When trigonal CoSi2 (space group P-3m1) (keeping the CoGe2 lattice) is calculated with SCAN, the density of states within about 0.2 eV of the Fermi level is 0.568 states/eV per atom, the spin polarisation near the Fermi level is -50.18 % and the largest spin moment on one atom is 0.974 μB.
We ran rev-vdW-DF2 on rhombohedral Li2TaNbO6 (space group R3) and found that its hole mass (harmonic mean over directions) is 1.844 m_e.
When BaSrHf2S6 (space group P-6m2) (on the lattice of BaSrTi2S6) is calculated with PBE, the mean distance to the nearest neighbour is 2.676 Å and the mean distance from the Hf site to its 6 nearest neighbours is 2.506 Å.
When orthorhombic ScCdInO4 (space group Imma) (+3% strain applied along the [100] axis) is calculated with r2SCAN (remark: doubtful), the hole mass (harmonic mean over directions) is 2.020 m_e.